1. rhombohedral ordered NiTe₀.₅Se₁.₅ [R-3m]: HSE06+D3(BJ) computed Eg 0.00 eV